According to rev-vdW-DF2, Ir(cyclo[CCHCHCHCH])(C2H4)2 adsorbed on Ir(211) has a shortest bond from adsorbate Ir to surface Ir of 2.61 Å, a shortest bond from adsorbate C to surface Ir of 2.09 Å, a shortest bond from adsorbate H to surface Ir of 1.95 Å, a longest Ir-C bond length within the adsorbate of 2.14 Å, a longest C-C bond length within the adsorbate of 1.51 Å and a C-H bond length within the adsorbate of 1.18 Å.